Computed values

Within r2SCAN, Si transport along the (11-22)/[1-100] symmetric tilt grain boundary in hexagonal close-packed Ru (remark: this method missed its lab check) is found to have an energy of the substitutional Si above the most stable state of Si there of 0.00 eV, an energy of the pair of substitutional Si and a vacancy on Ru sites above the most stable state of Si there of 1.98 eV and an energy of the Si interstitial or interstitialcy above the most stable state of Si there of 1.69 eV.